Simulation summary

SiH3(NiPr2) on the bare ruthenium (0001) surface, coverage 0.99 per nm², intact by rev-vdW-DF2 (remark: the same calculation in r2SCAN+rVV10 missed its lab check; at best metastable, as a reacted form is lower in r2SCAN+rVV10) -> E_ads (negative for stable adsorption) -0.85 eV